First-principles data

crystal & symmetry & system & method & remark & electron affinity [eV] \\
\hline
Ga2SeS & P3m1 & sheet, 3 layers & optB88-vdW & doubtful & 4.11 \\
In2SeS & Cm & sheet, 1 layer & PBE+D3(BJ) & doubtful & 4.46 \\